Computed values

Crystal	Space group	System	Theory	Remark	γ_surf [J m-2]
CoAu3Al6(11-20) surface	P3m1	8.5-Å-thick slab	DFT (r2SCAN)	-	1.19
Ta2Nb5	R-3m	(0001) surface, 19.9 Å film	vdW-DF3-opt2	-	2.92
TaNb10(100) surface	C2/m	16.2-Å-thick slab	DFT (r2SCAN)	-	2.39
Ti3C2O(010) surface	C2/m	9.1-Å-thick slab	DFT (r2SCAN)	-	2.64
monazite-type PbSeO4(001) surface	-	10.5-Å-thick slab	DFT (PBEsol)	-	0.24
SrSiAs2O8	C2/m	(100) surface, 7.9 Å film	SevenNet-l3i5+D3(BJ) (machine-learned potential)	-	1.71
MoRh4Pt4(100) surface	I4/mmm	16.3-Å-thick slab	DFT (r2SCAN)	-	2.50
Mg4Au3As(10-10) surface	R-3m	5.3-Å-thick slab	MS-B86bl	doubtful: it includes the strain energy of another functional's geometry	0.73
Hg3SSe2(100) surface	Cmc2_1	19.2-Å-thick slab	PET-OMat-S+D3(BJ) (machine-learned potential)	-	0.28
InGa4Sb5	I-4	(100) surface, 19.6 Å film	MACE-MPA-0 (machine-learned potential)	-	0.57
Sc2Pd4ZnIn(10-10) surface	R-3m	3.9-Å-thick slab	DFT (PBEsol)	-	1.53
Co2WSi2(100) surface	I4/mmm	7.0-Å-thick slab	hybrid DFT (HSE06)	doubtful: it includes the strain energy of another functional's geometry	2.62